{"formula": "(001) ε-FeSi-type nickel monosilicide surface", "case": "thickness t = 13.4 Å", "xc": "r2SCAN+rVV10", "remark": "doubtful: it includes the strain energy of another functional's geometry", "surface energy [J m⁻²]": 1.15}
{"formula": "(11-20) trigonal Si3CGe2 surface", "sg": "P3m1, trigonal", "case": "thickness t = 5.5 Å", "xc": "PBEsol", "surface energy [J m⁻²]": 0.80}
{"formula": "(001) B20-type manganese monogermanide surface", "case": "thickness t = 7.0 Å", "xc": "MACE-MPA-0 (machine-learned potential)", "surface energy [J m⁻²]": 1.22}
{"formula": "hexagonal ReB2", "sg": "P63/mmc", "case": "(10-10) surface, 5.0 Å film", "xc": "r2SCAN", "remark": "doubtful: it includes the strain energy of another functional's geometry", "surface energy [J m⁻²]": 3.19}
{"formula": "(0001) ilmenite-type cadmium metastannate surface", "case": "thickness t = 20.0 Å", "xc": "LDA", "remark": "doubtful: it includes the strain energy of another functional's geometry", "surface energy [J m⁻²]": 0.73}
{"formula": "stishovite (silica)", "sg": "P42/mnm, tetragonal", "case": "(001) facet, thickness t = 5.4 Å", "xc": "SevenNet-0 (machine-learned potential)", "surface energy [J m⁻²]": 0.69, "measured": "SiO2 (phase not stated): mean surface energy = 0.287 J/m²"}
{"formula": "(100) orthorhombic CuMgP surface", "sg": "Pnma, orthorhombic", "case": "thickness t = 12.9 Å", "xc": "PET-OMat-S (machine-learned potential)", "surface energy [J m⁻²]": 0.80}
{"formula": "(100) tetragonal Cu2ThSi2 surface", "sg": "P4/nmm, tetragonal", "case": "thickness t = 4.1 Å", "xc": "PBEsol", "surface energy [J m⁻²]": 1.62}